{"formula": "Ba3NiO4", "sg": "R-3c", "case": "Ir incorporated on the Ni sublattice, 1/4 substitution", "xc": "GGA-PBEsol", "cell parameter a [Å]": 7.775, "c [Å]": 16.47, "average distance from the dopant site to its 3 nearest neighbors [Å]": 1.882, "relative change in volume per atom [%]": 0.790}
{"formula": "(11-20) MnFe2Ni surface", "sg": "P3m1", "case": "3.7 Å thick film", "xc": "LDA", "remark": "doubtful: the cells may differ in a second way, such as a distortion that only some of them made, so their differences needn't come from the stated change", "vacuum work function [eV]": 3.93}
{"formula": "fluorite-type platinum dialuminide", "sg": "Fm-3m", "xc": "HISS", "density of states within about 0.4 eV of the Fermi energy [states/eV per atom]": 0.329}
{"formula": "cubic Laves phase ThOs2", "case": "Pt incorporated on the Os sublattice, 1/16 substitution", "xc": "r²SCAN", "cell parameter a [Å]": 7.702, "average distance from the dopant site to its 6 nearest neighbors [Å]": 2.767, "relative change in volume per atom [%]": 0.241}
{"formula": "Ti4C3Bi", "sg": "P63/mmc", "case": "Hf substituting for Ti (6-fold site), 3.12% Hf", "xc": "HSE", "density of states within about 0.4 eV of the Fermi energy [states/eV per atom]": 0.378}
{"formula": "In6GaSb7", "sg": "P1", "case": "neutral In vacancy defect (site 2 of 6), 28-atom simulation cell, with respect to the elemental phases", "xc": "HSE", "remark": "doubtful: it includes the strain energy of another functional's geometry", "E_f [eV]": 3.22}
{"formula": "(11-20) ScInS2 surface", "sg": "P6_3/mmc", "case": "7.3 Å thick film", "xc": "PET-OMat-S (machine-learned potential)", "γ_surf [J/m2]": 0.48}
{"formula": "ThCdNAs", "sg": "R-3m", "case": "neutral Cd vacancy defect, 32-atom host supercell", "xc": "r2SCAN+rVV10", "calculated largest spacing between adjacent energy levels near the Fermi level [eV]": 0.768, "calculated HOMO-LUMO energy gap ΔEHL [eV]": 0.000}
{"formula": "Pd3Cd", "sg": "Pm-3m", "xc": "GGA-PBEsol", "density of states within about 0.4 eV of the Fermi energy [states/eV per atom]": 0.863}
{"formula": "(11-20) NaLi4NBr2 surface", "sg": "R-3m", "case": "9.5 Å thick film", "xc": "LDA", "remark": "doubtful: it includes the strain energy of another functional's geometry", "γ_surf [J/m2]": 0.43}
{"formula": "ZrPdTe4", "sg": "P-3m1", "case": "Hf incorporated on the Zr sublattice, 1/4 substitution", "xc": "rev-vdW-DF2", "density of states within about 0.4 eV of the Fermi energy [states/eV per atom]": 0.458}
{"formula": "τ-manganese aluminum", "sg": "P4/mmm", "case": "Ir incorporated on the Mn sublattice, 1/16 substitution", "xc": "MACE-MPA-0 (machine-learned potential)", "substitution energy E_sub [eV]": -1.08}
{"formula": "tin monosulfide (SnS)", "sg": "Cmc2_1", "case": "atomically thin sheet, 3 ML", "xc": "HSE", "electron affinity [eV]": 3.16, "expt.": "SnS (Pnma): electron affinity 3.65 eV (single crystal, 300 K, XPS and IPES)"}
{"formula": "Hf3Zr2V3N8", "sg": "R3m", "xc": "LDA", "remark": "doubtful: it includes the strain energy of another functional's geometry", "heat of formation [eV atom⁻¹]": -2.07}
{"formula": "YGe2TaO8", "sg": "I-4m2", "xc": "GGA-PBEsol", "low-frequency dielectric constant": 14.6}
{"formula": "Zr4Sb2AsP", "sg": "P-3m1", "case": "neutral Sb vacancy, 32-atom cell, from the pure elements", "xc": "MACE-MPA-0 (machine-learned potential)", "E_f [eV]": 3.08}
{"formula": "ordered WS1.5Se0.5", "sg": "P1", "case": "P incorporated on the S sublattice (site 2 of 3), 1/18 substitution", "xc": "r2SCAN+rVV10+SOC", "remark": "doubtful: it includes the strain energy of another functional's geometry", "substitution energy E_sub [eV]": 1.87}
{"formula": "CaSn2", "sg": "R-3m", "case": "(11-20) surface, 8.8 Å film", "xc": "SevenNet-0 (machine-learned potential)", "γ_surf [J/m2]": 0.50}
{"formula": "LaYNiCu", "sg": "Amm2", "xc": "GGA-PBEsol", "heat of formation [eV atom⁻¹]": -0.26}
{"formula": "BaZn2Al2Ga3", "sg": "Cm", "xc": "GGA-PBEsol", "average volume per atom [A^3/atom]": 19.5}
{"formula": "In2AlGa5Sb2As6", "sg": "Fmm2", "xc": "r²SCAN", "heat of formation [eV atom⁻¹]": -0.37}
{"formula": "(1 0 0) VCoGe surface", "sg": "Pnma", "case": "6.0 Å thick film", "xc": "r²SCAN", "γ_surf [J/m2]": 1.96}
{"formula": "HfZrMo4O16", "sg": "C2", "xc": "MACE-MPA-0 (machine-learned potential)", "aggregate shear-wave velocity VS [km s⁻¹]": 2.696, "elastic-constant Debye temperature TD [K]": 376.1}
{"formula": "Pd3CuZn", "sg": "Cmcm", "xc": "HSE", "remark": "doubtful: it includes the strain energy of another functional's geometry", "heat of formation [eV atom⁻¹]": -0.45}
{"formula": "YFe4Sn6", "case": "slab cut parallel to the (001) plane, ~9 Å thick, indexed on the ordered crystal's axes, outermost Sn replaced by Si", "xc": "r²SCAN", "net magnetization [μB/atom]": 0.78}
{"formula": "(1 1 0) Y2NiF8 surface", "sg": "C2/m", "case": "16.5 Å thick film", "xc": "r2SCAN+rVV10", "net magnetization [μB/atom]": 0.18}
{"formula": "antiperovskite Co3CuN", "case": "C incorporated on the N sublattice, 1/8 substitution", "xc": "r2SCAN+rVV10", "substitution energy E_sub [eV]": 0.81}
{"formula": "CaSb2F12", "sg": "P-1", "xc": "LDA", "heat of formation [eV atom⁻¹]": -2.71}
{"formula": "Sr3CaPd4Cu2Ge6", "sg": "Cm", "xc": "rev-vdW-DF2", "remark": "doubtful: it includes the strain energy of another functional's geometry", "heat of formation [eV atom⁻¹]": -0.55}
{"formula": "Rh5Co", "sg": "P-3m1", "xc": "r²SCAN", "density of states within about 0.2 eV of the Fermi energy [states/eV per atom]": 1.192, "spin polarization near the Fermi level [%]": -12.81, "highest spin moment of any atom [μ_B]": 2.166}
{"formula": "TiTaRu6", "sg": "P4/mmm", "xc": "GGA-PBEsol", "density of states within about 0.4 eV of the Fermi energy [states/eV per atom]": 1.144}
{"formula": "HfTi5V2N4", "sg": "Pm", "case": "neutral Ti vacancy defect (site 3 of 5), 36-atom host supercell", "xc": "SCAN+rVV10", "density of states within about 0.4 eV of the Fermi energy [states/eV per atom]": 0.578}